DFT results

At the r2SCAN meta-GGA level, an O atom (bonded to 2 In and 1 Ga; to 3 In and 1 Ga without the defect; 2.85 Å from the defect) at an O vacancy (charge +2; the missing O was bonded to 1 In, 1 Ga and 1 Zn; nearest metals In at 2.2 Å, Ga at 2.5 Å, Zn at 2.7 Å, Zn at 2.7 Å and In at 3.5 Å) in amorphous 3:2:1 indium-gallium-zinc oxide (remark: not checked against measurements; a learned potential made the glass; without the cell's charged background, about 0.2 eV higher per unit of positive charge; with the core hole its sign may differ) shows an initial-state contribution to the O 1s binding energy shift from the average over O atoms in the defect-free film of 0.37 eV and an initial-state O 1s core-level binding energy shift relative to the same atom in the defect-free structure of 0.33 eV.
According to optB88-vdW//rev-vdW-DF2, CH3OH* → CH3O* + H* on Ru(0001) at a precoverage of 1.3 COD per nm² (1.59 nm² cell, cod: 1,5-cyclooctadiene) (remark: the same calculation in rev-vdW-DF2 missed its lab check on clean surfaces' barriers; the clean surface's cell may differ in width) has a ΔEa,app (covered − clean), with gas-phase reference states of 0.00 eV.
At the RPBE level, Al-site Mo at the coincidence interface of RuAl(110) on O-terminated α-quartz SiO2(0001) (solute coverage 1 atom per 1.26 nm², 10:6 coincidence cell, 0° rotation, SiO2 strained 1.1% and -1%) (remark: not checked against measurements; an idealized interface, with no sites tried inside the SiO2; the partner has distorted; the host has moments that may be an artifact; the interface was relaxed in a higher electronic state) shows a segregation energy at the most stable site, relative to a substitutional site in bulk RuAl (negative = favorable segregation) of 0.42 eV.
According to PBEsol on HSE06 geometries, the Zr-La pair (Zr_Al–La_Al) in alpha-Al2O3 (charge +2, spin 1/2, about C1 symmetry, nucleus: La with 11 O at 2.13 to 3.07 Å, part of the defect, 4.13 Å from the atom with the most spin) has a N↑ − N↓ in the atom's Voronoi cell of 0.041 electrons.
According to r2SCAN meta-GGA, an O atom (bonded to 2 In, 1 Ga and 1 Zn; 3.92 Å from the defect) at an O vacancy holding two H (charge +2; as one H on metal and a hydroxyl; the missing O was bonded to 2 Ga and 1 Zn; nearest metals Ga at 1.7 Å, Zn at 2.1 Å, Ga at 2.9 Å, Ga at 3.1 Å and Zn at 3.3 Å) in amorphous In-Ga-Zn oxide (In:Ga:Zn = 1:2:1) (remark: not checked against measurements; a learned potential made the glass; includes a lasting rearrangement of the glass; without the cell's charged background, about 0.2 eV higher per unit of positive charge; with the core hole its sign may differ) has an initial-state contribution to the O 1s binding energy shift from the average over O atoms in the defect-free film of -0.09 eV and an initial-state O 1s core-level binding energy shift relative to the same atom in the defect-free structure of 0.05 eV.
At the DD-r²SCAN level, a Se dopant on an O site (Se_O) in monoclinic ZrO2 (P21/c) (O site in a shell of 3 Zr, mean radius 2.09 Å, charge states +2 and +1 with net moments of 0 μB and 1 μB respectively, the +2 state being metastable) (remark: it has rearranged away from the named sites; one charge is never the lowest (negative U); the host also self-traps holes; such values missed their lab check) shows an emission FWHM at 0 K for hole capture in charge state +1 of 0.52 eV.
At the HSE06 on r²SCAN geometries level, an O atom (bonded to 2 Ga and 2 Zn; 3.29 Å from the defect) at interstitial H (charge -1; as a hydroxyl; nearest metals Zn at 2.2 Å, Zn at 2.5 Å, Ga at 2.7 Å, Ga at 2.8 Å and Ga at 3.0 Å) in amorphous Ga-Zn oxide (Ga:Zn = 1:1) (remark: such values missed their lab check; a learned potential made the glass; metals trap two of the electrons; the sign means little, as η is near 1) shows an electric quadrupole coupling constant C_Q of the O-17 nucleus of -3.13 MHz.
According to r²SCAN on HSE06 geometries, the H-Ge pair (H_i–Ge_Y) in bixbyite Y2O3 (charge +1, spin 1/2, on the Y site with 6 O at a mean 2.28 Å, about C1 symmetry, nucleus: H with 1 O at 0.98 Å and 2 Y at 2.58 to 2.73 Å, part of the defect, 2.11 Å from the atom with the most spin) (remark: this charge is never the stable one) has an isotropic hyperfine constant a of the ¹H nucleus of -17.3 MHz, an electron–nuclear dipolar coupling A_dip of ¹H (A∥ = A_iso + 2A_dip) of 24.3 MHz and a N↑ − N↓ in the atom's Voronoi cell of 0.153 electrons.
According to PBE0-D4//rev-vdW-DF2, solid Cr(C5H7O3)3 (C5H7O3 has SMILES COC(=O)C=C(C)[O-]) (hypothetical molecular crystal isostructural with its aluminum counterpart, space group P-1, 2 formula units per primitive cell) (remark: the same calculation in rev-vdW-DF2 missed its lab check on differences between like compounds; melting and decomposition are ignored; this method overstates metal-organics' vapor pressures, on average over tenfold; a very soft mode may overstate the entropy and pressure) has a log10 of the vapor pressure in Pa at 25 °C of -1.7, a log10 of the vapor pressure in Pa at 75 °C of 1.5, a log10 of the vapor pressure in Pa at 125 °C of 3.9, a log10 of the vapor pressure in Pa at 175 °C of 5.7 and a temperature for a sublimation pressure of 1 Torr of 360 K.
At the HSE06 on r²SCAN geometries level, an In atom (bonded to 5 O; 3.21 Å from the defect) at an O vacancy (charge 0; the missing O was bonded to 1 In and 2 Ga; nearest metals In at 1.5 Å, Ga at 1.9 Å, In at 3.2 Å, Ga at 3.2 Å and Ga at 3.4 Å) in non-crystalline In-Ga oxide of metal composition In:Ga = 2:1 (remark: such values missed their lab check, which had only other elements; a learned potential made the glass; includes a lasting rearrangement of the glass) shows a ¹¹⁵In quadrupolar coupling constant C_Q of -214 MHz.
At the rev-vdW-DF2//r²SCAN+rVV10 level, the reaction YBr* + F* + HBr(g) → YBr2* + HF(g) at a top Y atom (originally bonded to 8 F) on YF3(010) (1.66 nm² cell) (remark: not checked against measurements) shows a ΔE_uptake of the ligand of 0.14 eV.
At the LAK on r²SCAN+rVV10 geometries level, 2H-MoS2 (P63/mmc) with Te on 1% of the S sites (3.7×10²⁰ cm⁻³) (bulk layered crystal, periodic array of neutral dopants, at the undoped r2SCAN+rVV10 lattice, no spin-orbit coupling) (remark: the same calculation in HSE06 missed its lab check) shows a calculated bandgap shift upon doping, measured between the host-like band edges of -0.016 eV.
According to r²SCAN ΔSCF on r²SCAN+rVV10 geometries, a C atom (in C3H9Si; bonded to 3 H and Si) of the adsorbed product of the step SiHMe3 → SiMe3* + H* on bare Ta(110) (coverage 0.81 per nm²) (remark: its lab check passed, but had no case like this; the product may have lower forms) has a C 1s BE (vs. EF, one-point calibration to experiment) of 283.82 eV.
At the transition-state theory with Eckart tunneling on r²SCAN-D4//ωB97X-D3(BJ) level, the gas-phase reaction of MoI4 with CH3CH(CH3)OH to form Mo(CH3CH(CH3)O)I3 by proton transfer and HI elimination (remark: the same calculation in ωB97M-V missed its lab check on rates) shows a log10 of the high-pressure-limit rate constant (cm³ molecule⁻¹ s⁻¹) at 100 °C of -17.5, a log10 of the high-pressure-limit rate constant (cm³ molecule⁻¹ s⁻¹) at 200 °C of -17.0, a log10 of the high-pressure-limit rate constant (cm³ molecule⁻¹ s⁻¹) at 300 °C of -16.6 and a log10 of the high-pressure-limit rate constant (cm³ molecule⁻¹ s⁻¹) at 400 °C of -16.3.
At the r²SCAN-D4/SMD//B3LYP-D4 level, the aqueous cleavage of the Hf-O bond of Hf(OH)3-OHf(OH)3 (a cluster model of HfO2) by oxalic acid (3 further explicit waters, etchant at 1 mol/L, a path on which the metal first binds the new group) (remark: this method missed its lab check; the metal has fewer neighbors than in many solids, so may react far more easily than its film; the metal may hold too few waters; ωB97M-V's barriers on metals are below measured ones; forms with a further bridge, which can be much lower, were left out) shows an activation free energy at 25 °C (largest rise from the reactants or any earlier minimum, on or off the pathway) of 53.2 kJ mol⁻¹ and a lg(k/s⁻¹) per bond from Eyring theory at 25 °C and c(etchant) = 1 mol/L of 3.5.
According to HSE06 on r²SCAN geometries, an O atom (bonded to 2 Ga and 1 Zn; to 3 Ga without the defect; 3.90 Å from the defect) at interstitial H (charge +1; as a hydroxyl; nearest metals Zn at 2.5 Å, Ga at 2.6 Å, In at 2.6 Å, Ga at 2.8 Å and Ga at 2.8 Å) in amorphous 1:4:1 indium-gallium-zinc oxide (remark: such values missed their lab check; a learned potential made the glass; includes a lasting rearrangement of the glass) has an electric quadrupole coupling constant C_Q of the O-17 nucleus of 5.06 MHz.
According to r2SCAN meta-GGA, a free-standing 0.57 nm diameter [100] nanowire of W2N (I41/amd) (9 atoms per unit cell, composition W6N3, T = 300 K, transport along the wire axis) (remark: not checked against measurements; partly reconstructed from the ideal cut; magnetic here, unlike the bulk, perhaps spuriously; gapped, so only thermal carriers conduct and the value is very unsure) has a conductance in the ballistic limit of 0.0993 G₀, a ballistic conductance per unit cross-sectional area of 0.0304 ×10¹⁵ S/m², a conductance per unit cross section relative to bulk in the ballistic limit of 0.0346 and a conductivity ratio σ/σ_bulk assuming equal, constant relaxation times of 0.0158.
According to ωB97X-D3(BJ), gaseous Ti(NH2)2Br2 has a total dipole moment of 3.71 D.
According to RPBE on r²SCAN geometries, dissolved Sc in Ni3Si (Pm-3m) (element-rich limits at μi = μi(pure element) or where a vacancy formation energy reaches zero, other compounds neglected) (remark: the same calculation in r2SCAN missed its lab check; this route is in doubt) has an activation energy for Ni-vacancy-mediated diffusion at equilibrium under Ni-rich conditions, referenced to the most stable site of 3.56 eV and an equilibrium activation energy for diffusion by the Ni vacancy mechanism, relative to its most stable site (Si-rich limit) of 1.49 eV.
According to transition-state theory with Eckart tunneling on PBE0-D3(BJ)//ωB97X-D3(BJ), the reaction of RuOF3I with HI to form RuOF2I2 and HF in the gas phase (remark: the same calculation in ωB97M-V missed its lab check on rates) has a log10 of the high-pressure-limit rate constant (cm³ molecule⁻¹ s⁻¹) at 100 °C of -17.7, a log10 of the high-pressure-limit rate constant (cm³ molecule⁻¹ s⁻¹) at 200 °C of -16.9, a log10 of the high-pressure-limit rate constant (cm³ molecule⁻¹ s⁻¹) at 300 °C of -16.3 and a log10 of the high-pressure-limit rate constant (cm³ molecule⁻¹ s⁻¹) at 400 °C of -15.9.
According to r2SCAN meta-GGA, a Ni dopant on a Mg site (Ni_Mg) in MgO (Fm-3m) (total magnetic moment 0 μB for q = +2 and 1 μB for q = +1) (remark: such values missed their lab check) has a full width at half maximum of the emission band at 0 K for electron capture at charge +2 of 0.67 eV.
At the r²SCAN+rVV10//rev-vdW-DF2 level, the reaction AlH(CH3)2* → AlH(CH3)* + CH3* on Al-terminated RuAl(100) precovered with 1.9 PF3 per nm² (1.07 nm² cell) (remark: the same calculation in rev-vdW-DF2 missed its lab check on clean surfaces' barriers; it may split as it lands) shows an intrinsic activation energy of the surface step, from the adsorbed reactant of 0.91 eV.
According to r2SCAN meta-GGA, AlSb (F-43m) with Ge on 6.25% of the Sb sites (1.1×10²¹ cm⁻³) (periodic array of neutral dopants, at the undoped r2SCAN+rVV10 lattice) (remark: not checked against measurements) has an average relative lattice constant change expected on relaxing the supercell of -0.438 %, a fractional lattice constant change divided by dopant number density of -4.09 Å3 and a calculated change in Eg due only to the lattice strain from the dopants of -0.018 eV.
According to LAK on r²SCAN geometries, an O atom (bonded to 3 Ga; 3.96 Å from the defect) at an O vacancy holding one H (charge +1; as H on metal; the missing O was bonded to 3 Ga; nearest metals Ga at 2.0 Å, Ga at 2.0 Å, Ga at 2.2 Å, Ga at 3.1 Å and Ga at 3.3 Å) in glassy Ga2O3 (remark: such values missed their lab check; a learned potential made the glass) has an electric quadrupole coupling constant C_Q of the O-17 nucleus of 5.35 MHz.